{"formula": "pristine (001) facet of m-HfO2", "case": "Si atom (bonded to 4 F, and to O of the surface) of intact adsorbed SiF4, coverage 0.95 per nm²", "xc": "r2SCAN+rVV10", "remark": "the surface is metastable, as it has a lower form; at best metastable, as a reacted form is lower; a bond of the surface opens", "shortest Si–F bond [Å]": 1.56, "maximum Si–F bond length [Å]": 1.72, "Si–O bond length to the surface [Å]": 1.64, "z − z(top heavy atom of the adsorbate-free surface) [Å]": 1.0}